Calculated properties

CsICl6 (R-3), -1.5% biaxial strain in the (0001) plane by r2SCAN → computed smallest direct gap 2.723 eV
TiSi₃O₈ (Cmmm) by HSE06 → computed smallest direct gap 3.624 eV